Formula & Space group & Case & Theory & Remark & Result \\
\hline
GeSc4Te7 & P-3m1, No. 164 & (0001) plane strained biaxially by +0.8% & vdW-DF-cx & - & orientationally averaged effective hole mass (harmonic average) 0.433 mₑ; E_strained − E_unstrained 1.137 meV atom⁻¹; average in-plane stress (σxx + σyy)/2 (tensile > 0) 0.772 GPa \\
ordered Sc0.875Ga0.125N & P-6m2, No. 187 & - & LAK & - & orientationally averaged effective hole mass (harmonic average) 0.359 mₑ \\
3R delafossite CuYO2 & - & - & PBEsol & doubtful & orientationally averaged effective hole mass (harmonic average) 1.611 mₑ \\
IF3 & Cmc21 & +4.5% shear strain between [001] and [010] & revTPSS & - & orientationally averaged effective hole mass (harmonic average) 1.476 mₑ \\
CdF2 & - & sheet & PBEsol & doubtful & orientationally averaged effective hole mass (harmonic average) 1.861 mₑ \\
ordered Sr0.5Ca0.5ZrO3 & Cmmm, No. 65 & - & PBE+U & - & orientationally averaged effective hole mass (harmonic average) 1.288 mₑ \\
BiPN2Cl4 & Cm, No. 8 & - & PBE+D3(BJ) & doubtful & orientationally averaged effective hole mass (harmonic average) 3.721 mₑ \\
phosphorus pentafluoride (PF5) & P63/mmc, No. 194 & +6.75% [1-100]/[0001] shear strain & PBEsol+D3(BJ) & doubtful & orientationally averaged effective hole mass (harmonic average) 7.779 mₑ \\
ordered Cd0.5Zn0.5F2 & - & 2D slab & PBE & doubtful & orientationally averaged effective hole mass (harmonic average) 2.231 mₑ \\
potassium tetrafluoropalladate(II) (K2PdF4) & P4/mmm, No. 123 & - & PBEsol & doubtful & orientationally averaged effective hole mass (harmonic average) 1.468 mₑ \\
Pb2ZnF6 & Immm, No. 71 & - & LDA & - & orientationally averaged effective hole mass (harmonic average) 2.748 mₑ \\
La2YCu3O6 & C2/m, No. 12 & - & LDA & doubtful & orientationally averaged effective hole mass (harmonic average) 1.865 mₑ \\
cadmium diphosphide (CdP2) & Pna21, No. 33 & - & PBE+D3(BJ) & - & orientationally averaged effective hole mass (harmonic average) 0.549 mₑ \\
Li2LaBiS4 & C2/m, No. 12 & - & vdW-DF & doubtful & orientationally averaged effective hole mass (harmonic average) 0.582 mₑ \\
In3Cl2I & P-6m2, No. 187 & - & PBE & - & orientationally averaged effective hole mass (harmonic average) 0.267 mₑ \\
rubidium tin bromide (RbSnBr3) & Pm-3m, No. 221 & (111) plane strained biaxially by -1% & PBE & - & orientationally averaged effective hole mass (harmonic average) 0.059 mₑ; E_strained − E_unstrained 0.495 meV atom⁻¹; average in-plane stress (σxx + σyy)/2 (tensile > 0) -0.194 GPa \\
MgCd5S3Se3 & P3m1, No. 156 & - & revPBE & - & orientationally averaged effective hole mass (harmonic average) 0.341 mₑ \\
MgAl2SiO6 & P-3m1, No. 164 & +3% (0001) biaxial strain, out-of-plane dimension fixed & r²SCAN & - & orientationally averaged effective hole mass (harmonic average) 1.380 mₑ \\
ordered Na0.5Li0.5NbO3 & R3, No. 146 & -2.4% strain along [0001], no Poisson relaxation & GLLB-SC & - & orientationally averaged effective hole mass (harmonic average) 2.704 mₑ \\
ordered WS0.5Se1.5 & P3m1, No. 156 & -1.5% uniaxial deformation along [1-100] & vdW-DF-C09 & - & orientationally averaged effective hole mass (harmonic average) 0.811 mₑ; E_strained − E_unstrained 2.778 meV atom⁻¹; applied uniaxial stress (σ > 0 for tension) -3.058 GPa \\
BaSnHf2O6 & Pmm2, No. 25 & - & PBEsol & doubtful & orientationally averaged effective hole mass (harmonic average) 2.306 mₑ \\
ordered BaZr0.5Ti0.5O3 & P4/mmm, No. 123 & - & LDA & doubtful & orientationally averaged effective hole mass (harmonic average) 1.200 mₑ \\
GaSe & - & sheet & rev-vdW-DF2 & doubtful & orientationally averaged effective hole mass (harmonic average) 3.032 mₑ \\
ordered PbHf0.5Zr0.5O3 & P4/mmm, No. 123 & - & LDA & doubtful & orientationally averaged effective hole mass (harmonic average) 1.587 mₑ \\